First-principles data

amorphous SiO₂ with 4.1 OH/nm², band of the bend of OH bonded to Si (mixed with the Si-O stretch of OH bonded to Si; the 2nd highest in wavenumber of 3 such; 2 modes per cell), 1.5 nm² supercell by DFT-PBEsol (remark: not checked against measurements; one small patch, and a learned potential made the glass) -> IR band intensity per simulation cell (electric field along the surface normal) 200 km/mol